Computed values

* pseudowollastonite-type BaGeO3 (C2/c), carriers: electrons: hybrid DFT (HSE06) effective mass m* of electrons along the axis of smallest mass from the HSE06 hybrid functional 0.45 m0, largest principal electron effective mass (HSE06) 0.47 m0, assured HSE06 electron DOS effective mass 0.45 m0, HSE06 Fermi surface complexity factor for electrons 1, assured n-type complexity factor calculated with the HSE06 hybrid functional 1, smallest HSE06-calculated vertical energy difference between the electron band and the next band near the CB edge 1.24 eV
* IrAl5Ga2O12 (P-1), carriers: electrons: hybrid DFT (HSE06) effective mass m* of electrons along the axis of smallest mass from the HSE06 hybrid functional 0.36 m0, largest principal electron effective mass (HSE06) 0.41 m0, assured HSE06 electron DOS effective mass 0.38 m0, smallest HSE06-calculated vertical energy difference between the electron band and the next band near the CB edge 0.59 eV, minimum vertical separation between the two lowest conduction bands near the CBM (HSE06, up to 5 eV) 0.59 eV
* GaPO4 (P21/c), carriers: electrons: hybrid DFT (HSE06) effective mass m* of electrons along the axis of smallest mass from the HSE06 hybrid functional 0.55 m0, largest principal electron effective mass (HSE06) 0.59 m0, assured HSE06 electron DOS effective mass 0.56 m0, HSE06 Fermi surface complexity factor for electrons 1, assured n-type complexity factor calculated with the HSE06 hybrid functional 1, smallest HSE06-calculated vertical energy difference between the electron band and the next band near the CB edge 1.5 eV
* BeCd2Te3 (Cmc21), carriers: electrons: hybrid DFT (HSE06) effective mass m* of electrons along the axis of smallest mass from the HSE06 hybrid functional 0.14 m0, largest principal electron effective mass (HSE06) 0.15 m0, assured HSE06 electron DOS effective mass 0.14 m0, HSE06 Fermi surface complexity factor for electrons 0.9, assured n-type complexity factor calculated with the HSE06 hybrid functional 0.9, smallest HSE06-calculated vertical energy difference between the electron band and the next band near the CB edge 0.09 eV